Calculated properties

Task: estimate the DFT-HSE06 result for selenium-site iodine (ISe) in CdZn₅SeTe₅ (space group P3m1, trigonal) (1 of 4 replaced) (remark: doubtful: it includes the strain energy of another functional's geometry).
Answer: energy of substitution 1.93 eV

Task: estimate the DFT-r2SCAN result for magnesium-site zinc (ZnMg) in MgIn₂SnAs₄ (space group I4̄2m, tetragonal) (1 of 4 replaced).
Answer: energy of substitution 0.73 eV

Task: estimate the PET-OMAD-S (machine-learned potential) result for lanthanum-site lutetium (LuLa) (next to 12 La) in La₇Zr (space group Fm3̄m, cubic) (1 of 28 replaced).
Answer: energy of substitution -0.40 eV

Q: What does OFR2 give for germanium-site arsenic (As_Ge) (site 2 of 2) in V₁₂SnGe₃ (space group Pmmm, orthorhombic) (1 of 6 replaced) (remark: doubtful: it includes the strain energy of another functional's geometry)?
A: The energy of substitution is -0.52 eV.